hybrid DFT (HSE06) predicts that Ti$_{2}$CSb in R$\bar{3}$m has a N(E) within ~0.4 eV of E$_{F}$ of 0.647 states/eV per atom.
DFT (LDA) predicts that AgScCa$_{2}$Te$_{4}$ in P2/m has a calculated band gap of 0.15 eV.
DD-PBE0 predicts that Pb substituting for Sb in CsCaSbCl6 in P312 (16.7% Pb) has a cell spin magnetic moment of 1 μB and a maximum local spin moment of 0.092 μB.
DFT-PBEsol gives Sr3In3SnGe2H3 in R3 an average electron effective mass of 0.24 m₀.
PBEsol+DMFT predicts that a (110) film of Mg2ZrTi (about 8 Å thick, with Li for the outermost Mg) has a largest long-lived d-shell local moment in the paramagnetic state of 0.699 μB, a largest unscreened (instantaneous) d-shell local moment of 1.821 μB and a mass enhancement m*/m of 1.229.
DFT (r2SCAN) gives Ti substituting for In in Y2ScInN4 in R3m (1 in 4) a substitution energy of -2.97 eV.
hybrid DFT (HSE06) gives CdAg5Al10 in Imm2 (middle pair) (remark: doubtful: it includes the strain energy of another functional's geometry) an E$_{int}$ of the pair (< 0 for attraction) of -0.052 eV.
hybrid DFT (HSE06) predicts that K$_{2}$SCl$_{4}$Br$_{2}$ in I4/m has a cell length a of 7.089 Å, a c-axis lattice parameter of 10.20 Å, a mass per unit volume of 2.668 g/cm³, a mean NN distance of 2.575 Å and a shortest interatomic distance of 2.302 Å.
hybrid DFT (HSE06) predicts that a neutral carbon vacancy in Sc$_{4}$C$_{2}$F in R$\bar{3}$m (28-atom cell, from the pure elements) (remark: doubtful: it includes the strain energy of another functional's geometry) has a defect formation enthalpy ΔH$_{f}$ of 2.56 eV.
DFT (LDA) gives NiHf$_{2}$ in I4/mcm a N(E) within ~0.4 eV of E$_{F}$ of 1.026 states/eV per atom.
HLE16 gives the (100) surface of IrCuS$_{2}$ in C2/m (11.7 Å film) a CBM depth below vacuum of 3.84 eV.
DFT (r2SCAN) gives neutral nickel on the germanium site in NiYGe in Pnma (24-atom cell) a N(E) within ~0.4 eV of E$_{F}$ of 0.594 states/eV per atom.